Calculated properties

PtSSe, selenium-site antimony (site 2 of 3) in a sheet, sublattice concentration 1/9 | SevenNet-0 (machine-learned potential) | ΔE_sub: -0.30 eV
macedonite (PbTiO3), titanium-site gold, sublattice concentration 1/8 | DD-RSH-CAM | calculated widest gap in the density of states around E_F: 2.402 eV | calculated electronic gap between occupied and empty levels: 2.402 eV | cell spin magnetic moment: 1 μB | maximum spin magnetic moment on a single atom: 0.795 μB